[DFT-PBEsol] cadmium arsenide CdAs, (010)-oriented film, t ≈ 8 Å, outermost As atoms replaced with Sb: calculated smallest direct gap = 0.754 eV